TaNi5 [Cmmm, No. 65] was studied in r2SCAN, where its density of states within about 0.4 eV of the Fermi level equals 0.871 states/eV per atom.
Within PBEsol, InAl4P4As (11-20) [R3m, No. 160] (5.9 Å thick) is found to have an electron affinity of 5.09 eV.
Within PBEsol+DMFT, K2RuCl4Br2 [I4/mmm, No. 139] is found to have a largest lasting moment of a d shell in the paramagnet of 1.751 μB and a largest instantaneous moment of a d shell of 2.137 μB.
Sc2BiSe [C2/m, No. 12] was studied in LDA, where its volume equals 22.1 Å³ per atom.
Within r2SCAN, neutral Ta on the Mo site (Ta(Mo)) in Ta2Mo [I4/mmm, No. 139] (27-atom supercell) is found to have a density of states within about 0.4 eV of the Fermi level of 0.947 states/eV per atom.
An In-on-Zn substitution (In(Zn)) in Hf3ZnO [Cmcm, No. 63] (1/6 substitution) was studied in r2SCAN, where its lattice constant a equals 3.354 Å, its lattice constant b equals 11.12 Å, its lattice constant c equals 8.804 Å, its mean distance from the doped site to its 8 nearest neighbours equals 2.889 Å and its change in volume per atom equals 1.496 %.
Cd3Zn5S5Se3 [Pm, No. 6] was studied in DD-RSH-CAM, where its calculated widest gap near the Fermi level equals 2.603 eV and its calculated gap between filled and empty levels equals 2.603 eV.
Within PBEsol+DMFT, the (001) surface of Ba2CuP2O8 [C2/m] (6.6 Å film) (remark: not the ground state) is found to have a calculated band gap of 3.40 eV.
Within SOGGA11, Co5Ni2Ga [Amm2, No. 38] is found to have a density of states within about 0.4 eV of the Fermi level of 1.184 states/eV per atom, a spin polarisation near the Fermi level of -50.18 % and a largest spin moment on one atom of 1.592 μB.
Within r2SCAN, a Ti-on-In substitution (Ti(In)) (next to 3 As and 1 Sb) in InAl2As2Sb [Pm, No. 6] (1/4 substitution) is found to have a net spin moment of the cell of 1 μB and a largest spin moment on one atom of 0.876 μB.
Ba3CuIn [C2/m] was studied in PET-OMAD-S (machine-learned potential), where its bulk modulus equals 13 GPa.
Within HSE06, a neutral Au vacancy in Cs3Au2I [P4/mmm] (24-atom cell) (remark: doubtful) is found to have a net spin moment of the cell of 0.500 μB and a largest spin moment on one atom of 0.005 μB.
Within PBEsol, Li4BaAs2 [R-3m, No. 166] is found to have an elastic Debye temperature of 342.3 K.
Ba3SnS4 [Pmm2, No. 25] was studied in r2SCAN, where its lattice constant a equals 4.441 Å, its lattice constant b equals 12.39 Å and its lattice constant c equals 4.566 Å.
Within GAM, a Br-on-Te substitution (Br(Te)) (next to 4 Cd) in MgCd5S4Te2 [P3m1, No. 156] (1/8 substitution) (remark: doubtful: it includes the strain energy of another functional's geometry) is found to have a substitution energy of -0.47 eV.
Within PBEsol, Cl substituting for P in rock-salt InP [Fm-3m] (1 in 16) is found to have a density of states within about 0.4 eV of the Fermi level of 0.434 states/eV per atom.